{"formula": "reduced-density amorphous InGaZnO4 (ρ = 5.53 g cm⁻³)", "case": "O atom (bonded to 3 In; 2.88 Å from the defect) at interstitial H (charge -1; as H on metal; nearest metals In at 1.8 Å, In at 2.3 Å, Ga at 3.2 Å, Zn at 3.5 Å and Ga at 3.5 Å)", "xc": "HSE06 on r²SCAN geometries", "remark": "such values missed their lab check; a learned potential made the glass; usually not the lowest form at this charge", "quadrupole coupling C_Q of ¹⁷O [MHz]": 5.49}